First-principles data

formula  case  theory  remark  result
Mo self-diffusion along the Σ5 (310)[001] symmetric tilt grain boundary in bcc Mo  -  PBEsol  the same calculation in r2SCAN missed its lab check  Mo vacancy migration energy along [001] 1.18 eV; Mo vacancy migration energy along [1-30] 1.35 eV; Mo self-interstitial migration energy along [001] 0.10 eV; Mo self-interstitial migration energy along [1-30] 1.04 eV
Mo self-diffusion along the coincidence interface of Mo(110) with N-terminated WC-type TaN(0001)  15:14 supercell match, relative rotation 0.4°, with the strain (1.4% and -0.7%) applied to TaN  r²SCAN  this method missed its lab check; an idealized interface  Mo vacancy migration energy along [-111] 2.34 eV; Mo vacancy migration energy along [1-12] 1.50 eV